α-cristobalite SiO2(101) with 4.9 single silanols per nm², band of the torsion of OH bonded to Si (one mode per cell) at the reacting site before the step O-Hf(C5H5)(NMe2)2* → O-HfH(C5H5)(NMe2)* + MeN=CH2 (earlier: HfCp(NMe2)3 binds at O-H and loses NMe2 as HNMe2), 1.6 nm² cell; r2SCAN+rVV10 (remark: not checked against measurements); infrared intensity per cell for polarization perpendicular to the surface 1.6 km/mol
Al substituting for Sn in free-standing monolayer 1T-SnSe2; rev-vdW-DF2 (remark: a carrier spreads over the cell; a lower bound, as the guest's own compounds aren't counted; not checked against measurements); E_form of the neutral defect, Sn-rich, Al reference: fcc bulk -0.36 eV; E_form of the neutral defect, Se-rich, Al reference: fcc bulk -1.17 eV
amorphous HfO2 with 6.7 OH per nm², then modified (OH replaced by Cl: 0.8 per nm²), recoil ejection of Cl from the surface, outermost Cl atom with 1 Cl-Hf bond to the surface, 6.414 eV recoil along the outward surface normal, 1.19 nm² cell, 0 K, single trajectory; r2SCAN molecular dynamics (remark: the fragment may still share charge with the slab where its flight was stopped; a learned potential made the glass); local moment μ_Cl (within atomic spheres, t = 8.8 fs) 0.00 μ_B; local moment μ_Cl (within atomic spheres, t = 17.8 fs) 0.00 μ_B; local moment μ_Cl (within atomic spheres, t = 28.3 fs) 0.00 μ_B; local moment μ_Cl (within atomic spheres, t = 38.8 fs) 0.00 μ_B; local moment μ_Cl (within atomic spheres, t = 50.8 fs) 0.00 μ_B
the gas-phase dissociation GeH2(iBu) → GeH(iBu) + H; CCSD(T)//ωB97X-D3(BJ) (remark: not checked against measurements); BDE(0 K) 2.39 eV
C in Fd-3m, He migration by the interstitial mechanism, path: the lowest for long-range travel, charge 0; r2SCAN; barrier height for migration 2.26 eV
β-Si3N4(0001) with 6.0 NH2 and 6.0 NH per nm², reaction N-H* + InMe3 → N-InMe2* + CH4 (first ligand exchange), 1.50 nm² cell; transition-state theory on HSE06-D3(BJ)//r2SCAN+rVV10 (remark: r2SCAN+rVV10 missed its lab check on barriers); log10 of the rate constant in s⁻¹ from the adsorbed state at 400 °C 3.4
the transition state of the gas-phase addition MoO2Br2 + SiH2Cl2 → MoO(SiH2ClO)Br2Cl, singlet path; ωB97X-D3(BJ); imaginary frequency magnitude 160 cm-1; Σq_Hirshfeld (atoms of reactant 1) 0.03 e
bond breaking in a free HfI molecule to give neutral Hf and I atoms; r2SCAN-D4//ωB97X-D3(BJ) (remark: not checked against measurements; includes a large, rough spin-orbit shift; an atom's spin-orbit lowering may be too small); BDE(0 K) 3.50 eV
the intermediate in the aqueous cleavage of the Si-O bond of Si(OH)3-OPO(OH)2 (a cluster model of phosphosilicate glass) by H3PO4, 3 further explicit waters, etchant at 1 mol/L, associative path; at this point: adduct; B3LYP-D4/C-PCM; distance between the central Si and the leaving O 1.684 angstrom
wurtzite AlN with Sc on 41.7% of the cation sites, with the dopants confined to every second basal plane, stress-free, Al28Sc20N48 cell, uniform polarization reversal through the layered hexagonal structure; r2SCAN; ferroelectric polarization P_s along c, half of the total reversal 2P_s 111.6 μC/cm2
clean Ru(0001), reaction CHO2* + H2 → HCOOH + H* at a full inhibitor layer of HCOOH (bound by HCOOH → CHO2* + ½ H2; 7.6 per nm²), cell footprint 1.57 nm²; r2SCAN+rVV10 (remark: this method missed its lab check on layers' densities and losses); activation barrier relative to the adsorbed state 0.93 eV; transition-state energy referenced to the reactants at infinite separation 0.53 eV; reaction energy before product desorption, relative to the separated reactants 0.50 eV; energy of the separated products relative to the separated reactants 1.07 eV; by-product desorption energy 0.57 eV
neutral Cl atom interacting with a second neutral Cl atom in vacuum, zero of energy at infinitely separated atoms, lowest electronic state obtained; scalar-relativistic MP2 (remark: not checked against measurements); pair potential V(r) at r = 0.8 Å 188.6 eV; pair potential V(r) at r = 0.9 Å 122.9 eV; pair potential V(r) at r = 1 Å 76.85 eV; pair potential V(r) at r = 1.1 Å 46.67 eV; pair potential V(r) at r = 1.2 Å 27.48 eV; pair potential V(r) at r = 1.3 Å 15.41 eV
layered h-AlN (constrained flat) with 18.8 cat.% Zn and charge-compensating nitrogen vacancies (6.25% of N sites), relaxed lattice parameters and positions (zero stress), one Al39Zn9N45 SQS, no configurational averaging; r2SCAN+rVV10; ECN(Al) 4.4; average bond distance of Al to its bonded neighbors 1.934 angstrom; ECN(Zn) 4.0; average bond distance of Zn to its bonded neighbors 2.029 angstrom; ECN(N) 4.5; average bond distance of N to its bonded neighbors 1.946 angstrom
[Al(NH2OH)(OH)(H2O)4]²⁺(aq), octahedral, singlet, ligand bound by 1 O on N, protonated at amine N; ligand, in any protonation state: hydroxylamine; ωB97M-V/SMD//B3LYP-D4 with no outer waters; Al charge in Knizia's intrinsic atomic orbital scheme 1.50 e; intrinsic atomic orbital (IAO) charge of the NH2OH ligand 0.25 e; mean IAO charge of the aqua ligands 0.21 e; hydroxide ligand IAO charge -0.59 e; IAO partial charge of the most positively charged hydrogen atom 0.453 e
CCHCHCHC(a) → CHCHC(a) + CHC(a) on the rhodium (211) surface; harmonic transition-state theory on RPBE//rev-vdW-DF2; decadic logarithm of the forward rate coefficient in s⁻¹ at 200 °C 0.9; decadic logarithm of the forward rate coefficient in s⁻¹ at 300 °C 3.0; decadic logarithm of the forward rate coefficient in s⁻¹ at 400 °C 4.6; log10(k_rev/s⁻¹) at 300 °C, per site at unit coverages 1.2
gaseous Ru(cod)(CO)2, name: dicarbonyl(1,5-cyclooctadiene)ruthenium; binary-encounter-Bethe (BEB) theory on Hartree-Fock orbitals with an ωB97M-V threshold (remark: not checked against measurements; Hartree-Fock's electronic state may differ from DFT's); total ionisation cross section σ_ion for 8 eV electrons 0.145 Å²; total ionisation cross section σ_ion for 10 eV electrons 0.761 Å²; total ionisation cross section σ_ion for 12 eV electrons 2.07 Å²; total ionisation cross section σ_ion for 15 eV electrons 4.61 Å²; total ionisation cross section σ_ion for 20 eV electrons 10.1 Å²; total ionisation cross section σ_ion for 30 eV electrons 19.3 Å²
one N atom replacing one O atom in amorphous In-Ga-Zn oxide (In:Ga:Zn atomic ratio 1:1:4), 3-fold O site, pre-defect distances 1.85/1.85 Å to Ga and 1.92 Å to Zn; r2SCAN (remark: a learned potential made the glass; not checked against measurements, and a related check on crystals missed; the RPA puts such levels lower in energy; one site in one model); E_c − ε(+/−) 0.77 eV
one Au atom on substrate-free monolayer 1H-WSe2 with one vacant W site; rev-vdW-DF2 on r2SCAN+rVV10 geometries (remark: not checked against measurements; leaving the opening costs more); cross-layer diffusion barrier from the global-minimum site 0.05 eV
Ca-doped antipolar orthorhombic Pbca Hf0.5Zr0.5O2 with 3.12% Ca on the cation sites and 1.56% charge-compensating O vacancies on the O sites, in-plane lattice fixed to the polar phase's (111) plane at 0% biaxial strain, most stable orientation of this phase, one Zr16Hf15CaO63 special quasirandom structure; r2SCAN+rVV10; average volume per cation 33.60 Å³; σ_in-plane, mean (+ tensile, − compressive) 1.2 GPa
[Hf(C6H6O7)(H2O)5]²⁺(aq), dodecahedral, singlet, ligand bound by 1 alcohol OH and 2 carboxyl O, protonated at carboxyl O and coordinated alcohol O; ligand, in any protonation state: citrate; B3LYP-D4/C-PCM with no outer waters; highest harmonic frequency 3824 cm-1
C on O's site in a stack of amorphous SiO2 between TaN(001) electrodes with 4.0 more O per nm², 2.3 Å from the outermost atomic plane of the electrode at interface 1, coordinated by 1 Si and 1 Ta, 8.0×10¹³ cm⁻²; r2SCAN (remark: one site in one model; only its sign was checked against measurements); ΔΦ_e, positive for increasing effective work function 0.20 eV
amorphous gallium-zinc oxide (1:5 Ga:Zn), O atom (neighbours Ga at 1.85 Å (which has 4 O), Zn at 1.91 Å (4 O), Zn at 1.98 Å (3 O); 2.44 Å from the defect) at an O vacancy (charge 0; the missing O was bonded to 1 Ga and 3 Zn; nearest metals Zn at 1.3 Å, Zn at 1.6 Å, Zn at 1.8 Å, Ga at 2.3 Å and Zn at 3.3 Å); LAK ΔSCF on r2SCAN geometries (remark: not checked against measurements; a learned potential made the glass); O 1s core-level shift (CLS) from the mean O binding energy in the pristine film -0.30 eV
gas-phase ScCl2Br fragmenting into ScCl2 and atomic bromine; PBE0-D3(BJ)//ωB97X-D3(BJ) (remark: not checked against measurements); BDE(0 K) 4.55 eV
short-circuited Rh(111)/ZrO2(001)/Rh(111) capacitor with a polar Pca2_1 film, 8 cation planes thick, fcc Rh strained to fit the film, abrupt single-domain model, polarization counted from cubic fluorite, at the interface that the polarization points away from; r2SCAN+rVV10 (remark: not checked against measurements); film–electrode spacing, measured from the outermost cations to the first electrode plane 3.04 angstrom; buckling of the interfacial electrode plane 0.24 angstrom; areal Bader charge density of the nearer half of the electrode 1.65 e/nm²; mean O Bader charge (outermost O sites of the film) -1.15 e; greatest out-of-plane protrusion of the film's O atoms past its interfacial cation layer 1.69 angstrom